{"compound": "EtNH2 adsorbed on α-cristobalite SiO2(101) with 2.4 OSiMe3 and 2.4 OH per nm²", "system": "coverage 0.61 per nm², intact", "method": "r2SCAN+rVV10", "remark": "distant slab atoms move, so it may depend on the cell's size; one of several forms of this termination", "shortest O-H···N hydrogen bond length, from surface H to acceptor N [Å]": 1.53}